DFT results

Calculations on a neutral copper antisite on the selenium site (site 2 of 2) in triclinic Cu2SSe3SiZn (P1) (vs. pure elements, 40 atoms/cell) with optB86b-vdW (remark: doubtful: it includes the strain energy of another functional's geometry) yield a defect formation enthalpy ΔH_f of 2.90 eV.

Calculations on a neutral phosphorus antisite on the arsenic site (next to 2 Al and 2 Ga) in triclinic Al2AsGa2P3 (P1) (vs. pure elements, 32 atoms/cell) with HSE06 (remark: doubtful: it includes the strain energy of another functional's geometry) yield a defect formation enthalpy ΔH_f of -0.17 eV.

With PBEsol, we obtain for a neutral vacant aluminum site (site 3 of 3) in triclinic indium aluminum arsenide InAl5As6 (P1) (vs. pure elements, 36 atoms/cell) a defect formation enthalpy ΔH_f of 3.92 eV.

With MS1, we obtain for a neutral antimony antisite on the scandium site in rhombohedral O6SbScZn2 (R3) (vs. pure elements, 40 atoms/cell) (remark: doubtful: it includes the strain energy of another functional's geometry) a defect formation enthalpy ΔH_f of 7.63 eV.

With HSE06, we obtain for a neutral vacant zirconium site (site 3 of 3) in triclinic hafnium zirconium carbide HfZr5C5 (P-1) (vs. pure elements, 33 atoms/cell) (remark: doubtful: it includes the strain energy of another functional's geometry) a defect formation enthalpy ΔH_f of 6.95 eV.

Calculations on a neutral Ir-on-Sc antisite (11-fold site) in Sc4IrCo2 (R-3m) (28-atom cell, from the pure elements) with PBEsol yield a defect formation enthalpy ΔH_f of 0.21 eV.

With WC, we obtain for a neutral tantalum antisite on the molybdenum site (next to 4 Mo and 4 Ta) in rhombohedral Ta2Mo3 intermetallic (R-3m) (35-atom simulation cell, Ta-rich chemical potentials) (remark: doubtful: it includes the strain energy of another functional's geometry) a defect formation enthalpy ΔH_f of -0.32 eV.

With HSE06, we obtain for a neutral Si vacancy in Pd8Si2P (P-1) (33-atom cell, from the pure elements) (remark: doubtful: it includes the strain energy of another functional's geometry) a defect formation enthalpy ΔH_f of 3.09 eV.

Calculations on a neutral vacant sulfur site in orthorhombic Cd3STe2 (Imm2) (vs. pure elements, 30 atoms/cell) with HSE06 (remark: doubtful: it includes the strain energy of another functional's geometry) yield a defect formation enthalpy ΔH_f of 2.80 eV.

Calculations on a neutral vacant gallium site (site 4 of 5) in triclinic ordered Ga0.625Al0.375As (P1) (vs. pure elements, 32 atoms/cell) with PET-OMat-S (machine-learned potential) yield a defect formation enthalpy ΔH_f of 3.06 eV.

Calculations on a neutral lanthanum antisite on the yttrium site in rhombohedral AsLaSbY (R3m) (vs. pure elements, 28 atoms/cell) with MACE-MPA-0 (machine-learned potential) yield a defect formation enthalpy ΔH_f of -0.05 eV.

Calculations on a neutral Tl vacancy in TlSbO3 (R-3) (30-atom cell, from the pure elements) with r2SCAN yield a defect formation enthalpy ΔH_f of 3.13 eV.

Calculations on a neutral vacant scandium site (site 1 of 3) in monoclinic yttrium scandium indium nitride Y2Sc3InN6 (Pm) (vs. pure elements, 24 atoms/cell) with optB86b-vdW (remark: doubtful: it includes the strain energy of another functional's geometry) yield a defect formation enthalpy ΔH_f of 9.01 eV.

Calculations on a neutral vacant ruthenium site (site 2 of 3) in tetragonal Ru5CoAl6 intermetallic (P4/mmm) (vs. pure elements, 24 atoms/cell) with HSE06 (remark: doubtful: it includes the strain energy of another functional's geometry) yield a defect formation enthalpy ΔH_f of 1.75 eV.

With HSE06, we obtain for a neutral vacant antimony site (site 2 of 4) in orthorhombic indium aluminum antimonide In5Al2Sb7 (Imm2) (vs. pure elements, 28 atoms/cell) (remark: doubtful: it includes the strain energy of another functional's geometry) a defect formation enthalpy ΔH_f of 3.48 eV.

With r2SCAN, we obtain for a neutral vacant palladium site (site 2 of 5) in tetragonal VPd12Ag3 intermetallic (P4/mmm) (vs. pure elements, 32 atoms/cell) a defect formation enthalpy ΔH_f of 1.09 eV.

With SCAN+rVV10, we obtain for a neutral oxygen interstitial in cubic barium ruthenium hydride Ba2RuH6 (Fm-3m) (vs. pure elements, 36 atoms/cell) a defect formation enthalpy ΔH_f of -3.06 eV.

With TM, we obtain for a neutral vacant iridium site in cubic iridium bismuth telluride IrBiTe (P213) (vs. pure elements, 48 atoms/cell) (remark: doubtful: it includes the strain energy of another functional's geometry) a defect formation enthalpy ΔH_f of 1.75 eV.

Calculations on a neutral vacant nitrogen site (site 5 of 8) in monoclinic ordered Sc0.5Al0.5N (Pm) (vs. pure elements, 32 atoms/cell) with PET-OMat-S (machine-learned potential) yield a defect formation enthalpy ΔH_f of 4.11 eV.

Calculations on a neutral scandium antisite on the calcium site in rhombohedral CaScAu4Al2 intermetallic (R-3m) (vs. pure elements, 32 atoms/cell) with HSE06 (remark: doubtful: it includes the strain energy of another functional's geometry) yield a defect formation enthalpy ΔH_f of -0.26 eV.

Calculations on a neutral Pd-on-Lu antisite in LuPdAs (P31m) (27-atom cell, from the pure elements) with PET-MAD-S 1.6 (machine-learned potential) yield a defect formation enthalpy ΔH_f of 2.80 eV.

With r2SCAN, we obtain for a neutral Ga vacancy in defect stannite ZnGa2Se4 (I-42m) (35-atom cell, from the pure elements) a defect formation enthalpy ΔH_f of 4.55 eV.

With PBEsol, we obtain for a neutral Ba vacancy in BaPdGa (P63/mmc) (24-atom cell, from the pure elements) a defect formation enthalpy ΔH_f of 2.88 eV.

With r2SCAN, we obtain for a neutral oxygen interstitial in tetragonal silver indium fluoride Ag5InF8 (I-4) (vs. pure elements, 28 atoms/cell) a defect formation enthalpy ΔH_f of 1.89 eV.

With r2SCAN, we obtain for a neutral vacant arsenic site (site 1 of 2) in trigonal Al3AsPSb (P3m1) (vs. pure elements, 48 atoms/cell) (remark: doubtful) a defect formation enthalpy ΔH_f of 4.43 eV.

With BEEF-vdW, we obtain for a neutral vacant niobium site (site 1 of 2) in monoclinic AsNbPTa (Cc) (vs. pure elements, 32 atoms/cell) a defect formation enthalpy ΔH_f of 3.81 eV.

Calculations on a neutral sodium antisite on the cadmium site in monoclinic sodium cadmium germanide Na6CdGe2 (C2/m) (vs. pure elements, 36 atoms/cell) with MS-B86bl (remark: doubtful: it includes the strain energy of another functional's geometry) yield a defect formation enthalpy ΔH_f of 1.06 eV.

With HSE06, we obtain for a neutral vacant tin site (site 2 of 2) in monoclinic cadmium zinc tin oxide Cd3ZnSn2O8 (Pm) (vs. pure elements, 28 atoms/cell) (remark: doubtful: it includes the strain energy of another functional's geometry) a defect formation enthalpy ΔH_f of 11.66 eV.

With r2SCAN+rVV10, we obtain for a neutral lithium interstitial in trigonal titanium tin platinum selenide TiSn2Pt2Se10 (P3m1) (vs. pure elements, 45 atoms/cell) a defect formation enthalpy ΔH_f of -1.61 eV.

Calculations on a neutral vacant calcium site in hexagonal CaCu2Ga3 intermetallic (P6/mmm) (vs. pure elements, 36 atoms/cell) with r2SCAN yield a defect formation enthalpy ΔH_f of 3.05 eV.

Calculations on a neutral tin antisite on the hafnium site (site 2 of 3) in triclinic C3Hf5Sn2 (P-1) (vs. pure elements, 30 atoms/cell) with PET-OMat-S (machine-learned potential) yield a defect formation enthalpy ΔH_f of 4.27 eV.

With HSE06, we obtain for a neutral helium interstitial in orthorhombic cesium platinum phosphide Cs2PtP2 (Cmcm) (vs. pure elements, 30 atoms/cell) (remark: doubtful: it includes the strain energy of another functional's geometry) a defect formation enthalpy ΔH_f of 0.37 eV.